Simulation summary

Compound; Case; Functional; Remark; Result
wz-AlN:Ca,Si with 8.33% Ca and 8.33% Si as percentages of all cation sites; (0001) film at +3% biaxial strain, one quasi-random Al40Ca4Si4N48 cell; DFT-LDA; not checked against measurements; "cell parameter a 3.217 Å; c 4.882 Å"
formation of cyclo[C(C)CCHCHCH]* and H* from cyclo[C(C)CHCHCHCH]* on the Ir(211) facet; -; RPBE//rev-vdW-DF2; -; activation energy from the adsorbed reactant 0.92 eV